Computed values

At the HSE06 on r2SCAN geometries level, an O atom (neighbours Zn at 1.92 Å (which has 4 O), In at 2.01 Å (5 O), In at 2.19 Å (2 O); 3.15 Å from the defect) at an O vacancy holding one H (charge -1; as H on metal; the missing O was bonded to 2 In and 1 Ga; nearest metals Ga at 1.9 Å, In at 2.0 Å, In at 3.1 Å, Zn at 3.1 Å and In at 3.8 Å) in reduced-density amorphous InGaZnO₄ (ρ = 4.75 g cm⁻³) (remark: such values missed their lab check; a learned potential made the glass; it may ionize in a larger cell; metals trap two of the electrons, and in HSE06 such forms are almost never as stable as charge +1) shows an oxygen-17 quadrupolar coupling C_Q of 4.92 MHz and an EFG asymmetry parameter η of 0.70.